the gas-phase abstraction Ru(EtCp)(dmpd) + H → Ru(cyclo[C(CH2CH2)CHCHCHCH])(dmpd) + H2, dmpd: 2,4-dimethylpentadienyl; r2SCAN-D4//ωB97X-D3(BJ) (remark: the same calculation in ωB97M-V missed its lab check on activation energies; the saddle lies below the separated products); activation enthalpy at 298 K relative to the separated reactants on the doublet surface 8.6 kJ mol⁻¹
the gas-phase reaction WF6 + cyclo[OSiH2OSiH2] → W(OSiH2OSiH2F)F5, second reactant: a molecular model of a siloxane ring of two Si; surface modeled: silica; PBE0-D3(BJ)//ωB97X-D3(BJ) (remark: not checked against measurements); activation enthalpy at 298 K relative to the separated reactants on the singlet surface 0.7 kJ mol⁻¹
gas-phase reaction Ga(OEt)3 + NH3 → Ga(NH2)(OEt)2 + EtOH; PBE0-D3(BJ) (remark: not checked against measurements; the saddle lies below the separated products; the reactants first form a complex; the barrier from the reactants' complex may be much higher); enthalpy of activation at 298 K (one step, relative to separated reactants) -32.1 kJ mol⁻¹; ΔS^‡ of the elementary step at 298 K and 1 bar, vs. separated reactants -152 J/(mol K)
gas-phase reaction SiH3Me + NH3 → SiH3(NH2) + CH4; r2SCAN-D4//PBE0-D3(BJ) (remark: not checked against measurements; the barrier from the reactants' complex may be much higher); enthalpy of activation at 298 K (one step, relative to separated reactants) 191.7 kJ mol⁻¹
gas-phase reaction Al(OMe)3 → AlH(OMe)2 + HCHO; CCSD(T)//PBE0-D3(BJ) (remark: not checked against measurements; the saddle lies below the separated products); one-step activation enthalpy at 298 K 200.9 kJ mol⁻¹
gas-phase reaction GaEt3 + HF → GaEt2F + C2H6; r2SCAN-D4//PBE0-D3(BJ) (remark: not checked against measurements; the barrier from the reactants' complex may be much higher); enthalpy of activation at 298 K (one step, relative to separated reactants) -9.0 kJ mol⁻¹
gas-phase insertion reaction of SiCl2 with GeH4 giving GeH3SiHCl2; CCSD(T)//ωB97X-D3(BJ) (remark: the same calculation in ωB97M-V missed its lab check on activation energies; its basis overbinds saddles with such heavy atoms, so the barrier is probably too low); activation enthalpy at 298 K relative to the separated reactants on the singlet surface 86.7 kJ mol⁻¹
the gas-phase reaction TiCl3(NHEt) → TiCl3(NH2) + C2H4; PBE0-D3(BJ) (remark: not checked against measurements); one-step activation enthalpy at 298 K 295.2 kJ mol⁻¹; ΔS‡ (298 K, 1 bar), one step 3 J/(mol K)
the gas-phase reaction Mg(tBu)2 → MgH(tBu) + Me2C=CH2; ωB97M-V//PBE0-D3(BJ) (remark: not checked against measurements); one-step activation enthalpy at 298 K 136.8 kJ mol⁻¹; single-step Gibbs free energy barrier at 298 K and 1 bar 133 kJ mol⁻¹; single-step Gibbs free energy barrier at 500 K and 1 bar 130 kJ mol⁻¹; single-step Gibbs free energy barrier at 700 K and 1 bar 127 kJ mol⁻¹
gas-phase reaction NiHBr → Ni + HBr; ωB97M(2)//PBE0-D3(BJ) (remark: not checked against measurements; the saddle lies below the separated products; the program warned about an electronic state); one-step activation enthalpy at 298 K 157.4 kJ mol⁻¹
Al(CH3)2Cl + SiH4 → Al(SiH3)(CH3)Cl + CH4 (silylation, gas phase); PBE0-D3(BJ)//ωB97X-D3(BJ) (remark: not checked against measurements); activation enthalpy at 298 K relative to the separated reactants on the singlet surface 117.4 kJ mol⁻¹
gas-phase reaction MoOF4 + SiCl(OSiH3)3 → Mo(OSi(OSiH3)3)ClF4, second reactant: a molecular model of a chloride; surface modeled: silica; PW6B95-D3(BJ)//ωB97X-D3(BJ) (remark: not checked against measurements); activation enthalpy at 298 K relative to the separated reactants on the singlet surface 101.6 kJ mol⁻¹
gas-phase reaction ZrI4 + NH3 → ZrI3(NH2) + HI; CCSD(T)//PBE0-D3(BJ) (remark: not checked against measurements; the barrier from the reactants' complex may be much higher); enthalpy of activation at 298 K (one step, relative to separated reactants) 79.0 kJ mol⁻¹
the gas-phase protolysis TiF4 + CH3CH(CH3)OH → Ti(CH3CH(CH3)O)F3 + HF; PW6B95-D3(BJ)//ωB97X-D3(BJ) (remark: the same calculation in ωB97M-V missed its lab check on activation energies); activation enthalpy at 298 K relative to the separated reactants on the singlet surface 14.5 kJ mol⁻¹
AlH(CH3)2 + Si2Cl6 → Al(SiCl3)(CH3)2 + SiHCl3 (silylation, gas phase); ωB97M-V//ωB97X-D3(BJ) (remark: not checked against measurements; a far lower saddle may exist); activation enthalpy at 298 K relative to the separated reactants on the singlet surface 55.5 kJ mol⁻¹
gas-phase reaction MnCp2 + HF → MnCpF + CpH; CCSD(T)//PBE0-D3(BJ) (remark: not checked against measurements; a ground state's spin is unsure; the reactants first form a complex; the barrier from the reactants' complex may be much higher); enthalpy of activation at 298 K (one step, relative to separated reactants) 3.8 kJ mol⁻¹
gas-phase reaction Al(CH3O)Cl2 → AlHCl2 + HCHO; PBE0-D3(BJ) (remark: the same calculation in ωB97M-V missed its lab check on main-group barriers; the saddle lies below the separated products); ΔH‡(298 K), single step 179.8 kJ mol⁻¹; entropy of activation at 298 K and 1 bar for a single step -9 J/(mol K)
the gas-phase reaction Al(N(CH3)2)2(dmap) → Al(CH3N(CH3)CH2CH(CH2)O)(N(CH3)2) + HN(CH3)2, dmap: 1-dimethylamino-2-propoxide; ωB97M(2)//PBE0-D3(BJ) (remark: the same calculation in ωB97M-V missed its lab check on main-group barriers); ΔH‡(298 K), single step 215.7 kJ mol⁻¹
the gas-phase reaction Ru(MeCp)(dmpd) + NH3 → Ru(MeCp)(NH2) + Hdmpd, dmpd: 2,4-dimethylpentadienyl; PBE0-D3(BJ) (remark: not checked against measurements; the saddle lies below the separated products; the barrier from the reactants' complex may be much higher); enthalpy of activation at 298 K (one step, relative to separated reactants) 85.2 kJ mol⁻¹; ΔS^‡ of the elementary step at 298 K and 1 bar, vs. separated reactants -165 J/(mol K)
gas-phase silylation Ni(tmeda)Cl2 + Si2H6 → Ni(tmeda)(SiH3)Cl + SiH3Cl, tmeda: tetramethylethylenediamine; ωB97M-V//ωB97X-D3(BJ) (remark: not checked against measurements); ΔH‡(298 K) relative to separated reactants on the triplet surface 111.2 kJ mol⁻¹
SiH(CH3)3 + CH3OH → SiH(CH3)2(OCH3) + CH4 (gas-phase protonolysis); PBE0-D3(BJ)//ωB97X-D3(BJ) (remark: the same calculation in ωB97M-V missed its lab check on activation energies); activation enthalpy at 298 K relative to the separated reactants on the singlet surface 165.6 kJ mol⁻¹
gas-phase abstraction Mo(N(CH3)2)4 + H → Mo(CH3NCH2)(N(CH3)2)3 + H2; ωB97M-V//ωB97X-D3(BJ) (remark: this method missed its lab check on activation energies; part of the path wasn't followed, so the barrier may be higher); activation enthalpy at 298 K relative to the separated reactants on the doublet surface -59.9 kJ mol⁻¹
gas-phase reaction ZrBr4 + HF → ZrFBr3 + HBr; CCSD(T)//PBE0-D3(BJ) (remark: not checked against measurements; the barrier from the reactants' complex may be much higher); enthalpy of activation at 298 K (one step, relative to separated reactants) 11.1 kJ mol⁻¹
gas-phase abstraction pathway from ZrF4 + SiH3 to ZrF3 + SiH3F; r2SCAN-D4//ωB97X-D3(BJ) (remark: the same calculation in ωB97M-V missed its lab check on activation energies; the saddle lies below the separated products); activation enthalpy at 298 K relative to the separated reactants on the doublet surface 28.9 kJ mol⁻¹